{"compound": "RbPS2", "space_group": "Cc", "method": "MACE-MPA-0 (machine-learned potential)", "cell volume per atom [Å³ per atom]": 32.0}